formula & theory & net Bader charge of the adsorbate [e] & adsorbate-induced work function change, one adsorbate per 1.16 nm² [eV] & wavenumber of the stiffest harmonic adsorbate mode [cm^-1] \\
\hline
cyclo-CCHCHCHCH_ads at the Al/Sc-terminated Al$_{3}$Sc(111) surface & rev-vdW-DF2 & -1.41 & -0.24 & 3132 \\